DFT results

* amorphous 2:3:1 indium-gallium-zinc oxide, O atom (bonded to 1 In, 1 Ga and 1 Zn; to 2 In, 1 Ga and 1 Zn without the defect; 2.61 Å from the defect) at interstitial H (charge -1; as a hydroxyl; nearest metals Zn at 2.4 Å, In at 2.5 Å, In at 2.5 Å, Ga at 2.7 Å and Ga at 2.7 Å): r2SCAN (remark: not checked against measurements; a learned potential made the glass; metals trap two of the electrons, and in HSE06 such forms are almost never as stable as charge +1; without the cell's charged background, about 0.2 eV higher per unit of positive charge; with the core hole its sign may differ) initial-state ΔBE(O 1s) vs. the O mean in the defect-free film -0.01 eV, initial-state O 1s core-level shift (CLS) from the same atom's binding energy in the pristine structure -0.49 eV
* baddeleyite (ZrO2), defect pair of a substitutional aluminum impurity at the zirconium site and an oxygen vacancy, charge +2, spin 1/2, on the O site with 3 Zr at a mean 2.09 Å, about C1 symmetry, nucleus: O with 3 Zr at 2.02 to 2.23 Å, 2.58 Å from the atom with the most spin: HSE06 ¹⁷O A-tensor eigenvalue of smallest magnitude -5.58 MHz, intermediate-magnitude principal value of the ¹⁷O hyperfine tensor -5.96 MHz, largest-magnitude principal value of the ¹⁷O hyperfine tensor -33.2 MHz, core spin-polarisation contribution to A_iso(¹⁷O) 7.51 MHz
* 4H-SiC, defect pair of a substitutional scandium impurity at the silicon site and interstitial fluorine, 4H polytype, charge -1, spin 1/2, on the quasi-cubic site of Si, about C1 symmetry, nucleus: Si with 4 C at 1.87 to 1.91 Å, 1.89 Å from the atom with the most spin: DD-PBE0 on HSE06 geometries (remark: this charge is never the stable one) local spin population from Voronoi analysis 0.001 electrons
* amorphous In-Ga-Zn oxide (In:Ga:Zn = 1:1:2), O atom (bonded to 1 Ga and 2 Zn; 3.10 Å from the defect) at an O vacancy with one H 3.4 Å away (charge -1; as H on metal; the missing O was bonded to 1 Ga and 3 Zn; the metals nearest to the vacant site are Zn at 1.5 Å, Ga at 1.6 Å, Zn at 2.8 Å, Zn at 3.3 Å and Zn at 3.4 Å): LAK on r2SCAN geometries (remark: such values missed their lab check; a learned potential made the glass; metals trap two of the electrons, and in HSE06 such forms are almost never as stable as charge +1) ¹⁷O C_Q 4.81 MHz
* β-Si3N4(0001) carrying 6.0 F nm⁻² and 6.0 NH nm⁻², C atom (bonded to 3 H and C; 2.6 Å above the adsorbate-free surface's top heavy atom; one of 2 alike) of intact adsorbed AlEt3, θ = 0.67 nm⁻²: HSE06 ΔSCF on r2SCAN+rVV10 geometries (remark: not checked against measurements; at best metastable, as a reacted form is lower) shift in carbon 1s binding energy from that of carbon bonded to 3 H and one C in the gas-phase AlEt3 monomer -1.17 eV
* tetragonal Zn2SnO4 [P4122], interstitial gold: HSE06 (remark: a lower state may be missing; the guest may have taken a host atom's site; spin-orbit coupling matters here, and is left out; less sure for a partly filled d or f shell; the host's gap may be too narrow; this method missed its lab check) trap level Et − Ev (4+/3+) 0.70 eV, trap depth Ec − Et (4+/3+) 2.61 eV, trap level Et − Ev (3+/+) 0.98 eV, trap depth Ec − Et (3+/+) 2.33 eV
* amorphous oxide of In and Zn in the atomic ratio 2:1, In atom (bonded to 6 O and 1 H; to 6 O without the defect; 2.11 Å from the defect) at interstitial H (charge -1; as H on metal; nearest metals Zn at 1.7 Å, In at 2.1 Å, In at 2.2 Å, In at 3.0 Å and In at 3.0 Å): HSE06 on r2SCAN geometries (remark: such values missed their lab check, which had only other elements; a learned potential made the glass; usually not the lowest form at this charge; the sign means little, as η is near 1) ¹¹⁵In C_Q 108 MHz
* amorphous 5:1:6 indium-gallium-zinc oxide, Ga atom (bonded to 4 O; 3.06 Å from the defect) at interstitial H (charge +1; as a hydroxyl; nearest metals In at 2.6 Å, Zn at 2.7 Å, In at 2.8 Å, In at 2.8 Å and Ga at 2.9 Å): r2SCAN (remark: not checked against measurements; a learned potential made the glass; without the cell's charged background, about 0.2 eV higher per unit of positive charge; with the core hole its sign may differ) initial-state ΔBE(Ga 1s) vs. the Ga mean in the defect-free film 0.43 eV, initial-state Ga 1s core-level shift (CLS) from the same atom's binding energy in the pristine structure 0.06 eV
* hydrogen interstitial (H_i) in a-In-Al-Zn-O with In:Al:Zn = 3:1:2, sample #1 (154 atoms), Fermi level at the CBM, relative to ½H2: HSE06 (relaxed in HSE06) (remark: a learned potential made the glass; not checked against measurements) formation energy of the energetically most favourable site, charge +1 -1.03 eV, formation energy of the charge -1 defect at its most stable site, with only hydrides counted in the -1 state 0.67 eV
* cubic diamond (C), defect pair of germanium on a lattice site and a carbon interstitial, ground-state configuration in each charge state: HSE06 formation enthalpy change ΔHf of the defect (q = -1, EF = E_VBM) at -1.5% hydrostatic volumetric strain 940 meV, formation enthalpy change ΔHf of the defect (q = -1, EF = E_VBM) at +1.5% hydrostatic volumetric strain -917 meV, change in defect formation energy at -2% biaxial strain in the (001) plane, most favorable orientation, charge state -1, Fermi level at the VBM 1206 meV, change in defect formation energy at +2% biaxial strain in the (001) plane, most favorable orientation, charge state -1, Fermi level at the VBM -2806 meV, formation enthalpy change of the defect in charge state -1 with uniaxial loading along [110] to -1% strain, preferred orientation, Fermi energy at the valence-band edge 225 meV, formation enthalpy change of the defect in charge state -1 with uniaxial loading along [110] to +1% strain, preferred orientation, Fermi energy at the valence-band edge -768 meV
* tetragonal MgZnSe2 [P-4m2], substitutional phosphorus impurity at the zinc site, chemically ordered alloy: r2SCAN+rVV10 number of singly occupied orbitals in the +3 charge state 0.0, number of singly occupied orbitals in the +2 charge state 1, number of singly occupied orbitals in the +1 charge state 0.0, number of singly occupied orbitals in the 0 charge state 1, number of singly occupied orbitals in the -1 charge state 0.0, number of singly occupied orbitals in the -2 charge state 1
* hydrolytic Si–O bond cleavage in the gallium silicate cluster SiF3-OGa(OH)2(H2O) with aqueous H3O⁺ as the acid, extra explicit waters: 3, etchant: 1 M, mechanism: associative: LC-ωPBE-D3(BJ)/SMD//B3LYP-D4 (remark: this method missed its lab check; the metal has fewer neighbors than in many solids, so may react far more easily than its film; the metal may hold too few waters; forms with a further bridge, which can be much lower, were left out) Δ‡G at 25 °C (greatest increase from the reactants or any preceding local minimum) 40.6 kJ/mol, log10 of the pseudo-first-order Eyring rate constant per bond in s⁻¹ at 25 °C and 1 mol/L etchant 5.7
* O3 adsorbed on Pt(111)-(2×2)-O with 0.25 ML O in fcc hollows, non-dissociative adsorption, θ = 0.94 nm⁻²: r2SCAN+rVV10 (remark: at best metastable, as a reacted form is lower in r2SCAN+rVV10; a bond of the surface opens) total Bader charge summed over the adsorbate atoms, net of nuclear charge -0.65 e, change in surface work function due to the adsorbate 0.38 eV
* amorphous 10:1:1 indium-gallium-zinc oxide, O atom (bonded to 2 In and 2 Zn; 3.00 Å from the defect) at interstitial H (charge -1; as a hydroxyl; nearest metals In at 2.7 Å, In at 2.8 Å, Zn at 2.9 Å, In at 3.2 Å and In at 3.3 Å): HSE06 on r2SCAN geometries (remark: such values missed their lab check; a learned potential made the glass; it may ionize in a larger cell; metals trap two of the electrons, and in HSE06 such forms are almost never as stable as charge +1) ¹⁷O C_Q 1.69 MHz
* 2H-stacked WSe2 (P63/mmc) in which antimony substitutes for 2.08% of the selenium atoms (impurity density 6.7×10²⁰ cm⁻³), bulk, supercell model with neutral dopants, fixed undoped r2SCAN+rVV10 lattice, Wyckoff site symmetry 3m: r2SCAN+rVV10 (remark: not checked against measurements) mean nearest-neighbour distance of antimony 2.737 Å, Sb offset from the regular lattice position 0.27 Å, ⟨dNN⟩ of the replaced atom in the pure host 2.533 Å
* hexagonal NbN [P-6m2], vacancy-assisted iron migration, substitutional on the N site, paired with V_N: PBEsol on r2SCAN geometries (remark: not checked against measurements) Eb(solute–vacancy), with Eb > 0 for attraction 2.03 eV